First-principles data

[RPBE ΔSCF on r2SCAN+rVV10 geometries] clean (110) surface of RuAl, O atom (in C3H9OSi; bonded to Si, and to 2 Al and Ru of the surface) of reacted SiMe3(OMe) (split into C3H9OSi (on Al and Ru) and CH3 (on Al and Ru)), coverage 1.00 per nm² (remark: its lab check passed, but had no case like this; other products may be lower): core-level O 1s binding energy (from the Fermi level, calibrated to one measured line) = 531.30 eV